* thermal ALD of TiSi2 on Si/Ti-terminated C54-TiSi2(131) (axes a < b < c) from Ti(CH3CH(CH3)O)4, then SiHCl3, then H2, doses: 10 Pa for 2 s then 100 Pa for 10 s then 100 Pa for 10 s, with 5 s purges: a mean-field microkinetic model on r2SCAN+rVV10//rev-vdW-DF2 (worse than guessing on published processes) (remark: this model missed its lab check; growth from the precursor alone may be false; the model has no sink for the precursor's carbon, so any that stays limits growth; some by-products' volatility is assumed; saturation is unsure, as dense layers rebuild the surface; no growth of TiSi2, with solid SiO2 favoured; that may be false, as this functional puts deposition too far uphill; not yet steady) net Si growth per cycle (300 °C) 0.10 atoms/nm², net Ti growth per cycle (300 °C) 0.051 atoms/nm²
* thermal ALD of Ti5Si3 on Si/Ti-terminated Ti5Si3(0001) from Ti(CH3CH(CH3)O)4, then Si2Cl6, then H2, doses: 10 Pa for 2 s then 100 Pa for 10 s then 100 Pa for 10 s, with 5 s purges: a mean-field microkinetic model on r2SCAN+rVV10//rev-vdW-DF2 (worse than guessing on published processes) (remark: this model missed its lab check; the model has no sink for the precursor's carbon, so any that stays limits growth; some by-products' volatility is assumed; no growth of Ti5Si3, with solid SiO2 favoured; that may be false, as this functional puts deposition too far uphill; not yet steady) net Si growth per cycle (200 °C) 0.00 atoms/nm², net Ti growth per cycle (200 °C) 0.00 atoms/nm²
* thermal ALD of ZrSi2 on Si-terminated ZrSi2(021) (axes c < a < b) from ZrI4, then SiH3N(CH3)2, doses: 10 Pa for 2 s then 100 Pa for 10 s, with 5 s purges: a mean-field microkinetic model on RPBE//rev-vdW-DF2 (worse than guessing on published processes) (remark: this model missed its lab check; some by-products' volatility is assumed; saturation is unsure, as dense layers rebuild the surface; no growth of ZrSi2; that may be false, as this functional puts deposition too far uphill) net Si growth per cycle (400 °C) 0.0082 atoms/nm², net Zr growth per cycle (400 °C) 0.0082 atoms/nm²